DFT results

[DFT (PBE)] LaB2C4 (space group Cmmm): average volume per atom = 11.6 Å³/atom
[r²SCAN+rVV10] La2GeSiTe (space group R3m, no. 160): magnetic moment = 0.00 μB/atom
[DFT (PBEsol)] Zr3N2 (space group Immm, no. 71): smallest principal value of the phonon-limited resistivity tensor at 300 K = 14.12 micro-ohm cm, ratio of the resistivity along the least conductive direction to that along the most conductive = 2.86, Ziman resistivity ρ_e-ph at T = 77 K = 2.45 micro-ohm cm, phonon-limited temperature coefficient of resistivity α (300 K) = 0.43 % per K, Drude relaxation time at 300 K = 11.0 fs, PBEsol plasma energy = 4.28 eV
[r²SCAN+rVV10] Li3AsI (space group P63/mmc, no. 194): theoretical density = 3.02 g/cm3, formation energy with respect to competing phases = 252 meV per atom, cohesion energy = 2.61 eV/atom, total DOS at the Fermi energy = 0.00 per eV per atom
[hybrid DFT (HSE06)] CaTaO4H (space group Cm, no. 8): calculated band-gap energy = 4.39 eV
[DFT (r2SCAN)] ScLuS2 (space group P-3m1, no. 164): average volume per atom = 18.9 Å³/atom
[DFT (r2SCAN)] Th2Si(P2O7)3 (space group P-1), no spin: theoretical density = 3.93 g/cm3, cohesion energy = 6.00 eV/atom
[DFT (PBEsol)] Al7Cu4Ru (space group R-3m, no. 166), compare: mixture: band gap calculated with the PBEsol functional = 0.00 eV
[PBE0 with 36% exact exchange] ZnNi(CN)4 (zinc tetracyanonickelate) (space group I-4m2, no. 119), share: 36: PBE0 band gap with 36% exact exchange = 6.38 eV
[r²SCANh] NaBiTi2O6 (bismuth sodium titanate) (space group R3, no. 146): calculated band-gap energy = 3.90 eV; vs observed: Na0.5Bi0.5TiO3 (alloy, R3c): optical gap 3.03 eV (ceramic, direct-gap Tauc plot, UV-visible Tauc plot)
[DFT (r2SCAN)] Bi2YO4I (space group P4/mmm, no. 123): maximum zone-center phonon frequency without the nonanalytic correction = 534 cm^-1, Raman shift of the most intense peak = 58 cm^-1, differential Raman cross-section per unit volume of the most intense peak above 50 cm⁻¹ = 566.4 10⁻⁹ per cm and steradian, total Raman efficiency S_tot for shifts above 50 cm⁻¹ without LO lines = 1142.1 10⁻⁹ per cm and steradian, integrated intensity of the strongest Raman peak relative to the total above 50 cm⁻¹ (LO modes excluded) = 50 %
[r²SCAN, of the electrons alone, at long wavelengths] SnCaF6 (space group R-3, no. 148): refractive index = 1.386, birefringence = 0.005
[r²SCAN+rVV10] NbTaNa2O6 (space group R3, no. 146): calculated band-gap energy = 3.30 eV
[r²SCAN+rVV10] InI (indium(I) iodide) (space group Fm-3m, no. 225): electron density-of-states effective mass = 0.68 m₀, minimum directional electron effective mass = 0.29 m₀, maximum directional electron effective mass = 0.29 m₀, energy separation to the next conduction band at the CBM = 1.27 eV, DOS effective mass m_d* for holes = 0.60 m₀, lowest hole effective mass in any crystal direction = 0.24 m₀
[DFT (r2SCAN)] NbNS (space group Pmmn, no. 59): conduction-band effective mass = 0.46 m₀
[DFT (r2SCAN)] SrBaSb2O6 (space group R3, no. 146): average volume per atom = 14.8 Å³/atom